Calculated properties

crystal	case	functional	remark	tensile surface stress along the 5.37 Å in-plane lattice vector (compression negative) [N/m]	tension-positive surface stress at right angles to the cell's 5.37 Å side [N/m]	absolute in-plane shear surface stress parallel to the 5.37 Å cell edge [N/m]
free-standing (001) slab of antipolar orthorhombic (Pbca) HfO₂ with 6 cation layers	hkl for a 10.0 × 5.2 × 5.0 Å cell, ε_biax = +3%, bare	r2SCAN+rVV10	not checked against measurements; it may have no barrier to the lower form; only metastable	-4.50	-5.84	0.54